DFT results

With DFT (r2SCAN), we obtain for RbDy2CuS4 (space group #63) (remark: 4f levels left out) an energy above hull of 0.0 meV/atom and a density of 5.37 g/cm³.